Zr3Ir2PdAl3 (P-62m)
functional: BEEF-vdW
near-Fermi-level density of states (DOS, window half-width ≈ 0.2 eV): 0.427 states/eV per atom